{"compound": "N2H4 on NH-precovered Ir(111) (7.8 NH/nm²)", "system": "slab cell with a surface area of 1.03 nm²", "method": "rev-vdW-DF2", "remark": "the layer rearranges into a higher form than its reference, and a lower one may exist", "smallest bond length between N of the adsorbate and Ir of the surface [angstrom]": 2.16, "adsorbate N–H bond length [angstrom]": 1.03, "N-N bond length of the adsorbed species [angstrom]": 1.46}